Calculated properties

formula, theory, theoretical bandgap of the bottom layer [eV], theoretical bandgap of the top layer [eV]
MgCl₂/WTeS van der Waals heterostructure, HSE06 with r2SCAN's spin-orbit shift, 1.65, 7.44
CdI₂/PtTe₂ van der Waals heterostructure, HSE06 with r2SCAN's spin-orbit shift, 0.646, 3.12
HfSe2 on Mo0.25W0.75S2, HSE06 with r2SCAN's spin-orbit shift, 2.05, 1.13
PtSSe/MoTeS van der Waals heterostructure, HSE06 with r2SCAN's spin-orbit shift, 1.49, 2.11
MgAl₂Se₄/InSe van der Waals heterostructure, HSE06 with r2SCAN's spin-orbit shift, 2.39, 2.10
WTeSe/PbI₂ van der Waals heterostructure, HSE06 with r2SCAN's spin-orbit shift, 2.54, 1.49
WSSe/ZrSSe van der Waals heterostructure, HSE06 with r2SCAN's spin-orbit shift, 1.38, 1.90
ZrSe₃/GaS van der Waals heterostructure, HSE06 with r2SCAN's spin-orbit shift, 3.30, 1.22
W₀.₂₅Mo₀.₇₅Te₂/MoSe₂ van der Waals heterostructure, HSE06 with r2SCAN's spin-orbit shift, 1.79, 1.33
CdCl₂/ZrSe₃ van der Waals heterostructure, HSE06 with r2SCAN's spin-orbit shift, 1.22, 5.39
GaS on Mo0.75W0.25Se2, HSE06 with r2SCAN's spin-orbit shift, 1.78, 3.30
CaI₂/PtO₂ van der Waals heterostructure, HSE06 with r2SCAN's spin-orbit shift, 3.43, 4.65
InSe on In2Se3-down, HSE06 with r2SCAN's spin-orbit shift, 1.50, 2.39
ZrS2 on MoSSe, HSE06 with r2SCAN's spin-orbit shift, 1.94, 1.98
CdBr₂/CdI₂ van der Waals heterostructure, HSE06 with r2SCAN's spin-orbit shift, 3.12, 4.38
ZrSSe/PdSe₂ van der Waals heterostructure, HSE06 with r2SCAN's spin-orbit shift, 2.25, 1.38